Computed values

antifluorite Mg2Sn by r²SCAN+rVV10 (remark: doubtful: the gap is so narrow that the bands may be crossed or inverted) -> calculated minimum vertical band gap 2.003 eV; vs observed: smallest direct gap 1.2 eV